Calculated properties

When the point defect C_i in diamond cubic silicon (Fd-3m) (charge +1, spin 1/2, about C2v symmetry, nucleus: Si with 4 Si at 2.34 to 2.36 Å, 3.29 Å from the atom with the most spin, mean of 4 alike) is calculated with HSE06 (remark: the isotropic part lacks core polarization), the principal ²⁹Si hyperfine value (smallest in size) is -21.2 MHz, the principal ²⁹Si hyperfine value (middle in size) is -21.9 MHz and the principal ²⁹Si hyperfine value (largest in size) is -36.4 MHz.